crystal & symmetry & case & functional & remark & result \\
\hline
CaNi2Ga2 & P4/nmm & (100) face, 8.2 Å thin film & HSE06 hybrid DFT & doubtful: it includes the strain energy of another functional's geometry & surface energy 1.17 J/m2 \\
LaNi2Zn5 & - & (010) film, about 7 Å thick (on the ordered crystal's own axes) & HSE06 hybrid DFT & - & workfunction 3.78 eV \\
AgBS2 & P21 & (100) face, 13.0 Å thin film & DFT-LDA & - & VBM depth below vacuum 5.91 eV \\
Sr2SiCN4 & C2/m & - & HSE06 hybrid DFT & - & calculated maximum gap around the Fermi energy 2.519 eV; calculated gap between the highest occupied and lowest unoccupied levels 2.519 eV \\
Y2RhPd & Fm-3m & (110) face, 9.7 Å thin film & HSE06 hybrid DFT & doubtful: it includes the strain energy of another functional's geometry & surface energy 1.13 J/m2 \\
SrMnSi & P4/nmm & (100) face, 5.9 Å thin film & DFT-LDA & - & workfunction 3.03 eV \\
Zr2Si & I4/mcm & Cd_Si center, x_Cd = 25% & r2SCAN meta-GGA & - & density of electronic states g(E) within roughly 0.4 eV on either side of the Fermi level 0.685 states/eV per atom \\
LaBiFe2O6 & R32 & - & MS-PBEl & - & density of electronic states g(E) within roughly 0.4 eV on either side of the Fermi level 0.258 states/eV per atom; spin polarization near E_F -38.69 %; maximum spin magnetic moment on a single atom 4.086 μB \\
Cd5Zn3S7Se & P3m1 & neutral Se-on-S antisite (site 7 of 7), 48-atom cell & HSE06 hybrid DFT & - & calculated maximum gap around the Fermi energy 1.727 eV; calculated gap between the highest occupied and lowest unoccupied levels 1.727 eV \\
RhAsP & P21/c & - & DFT (PBEsol) & - & m_e* 0.39 m_0 \\
Ba2Mg6Si3 & P-62m & - & HSE06 hybrid DFT & - & calculated energy band gap 0.00 eV \\
AgZn2AlSe4 & I-42m & (100) face, 8.6 Å thin film & HSE06 hybrid DFT & - & calculated energy band gap 2.04 eV \\
Co3Cu2 & Cm & - & r2SCAN meta-GGA & - & density of electronic states g(E) within roughly 0.4 eV on either side of the Fermi level 0.749 states/eV per atom; spin polarization near E_F -63.59 %; maximum spin magnetic moment on a single atom 1.959 μB \\
MnNiSTe & R3m & 2D sheet, 1-layer & DFT-LDA & doubtful: it includes the strain energy of another functional's geometry & enthalpy of formation -0.17 eV/atom \\
Y3ScC2Se2 & P3m1 & (11-20) surface, 5.5 Å film & HSE06 hybrid DFT & - & calculated smallest direct gap 1.006 eV \\
SnCo3Ge2 & P6/mmm & - & r2SCAN+rVV10 & - & density of electronic states g(E) within roughly 0.4 eV on either side of the Fermi level 0.426 states/eV per atom \\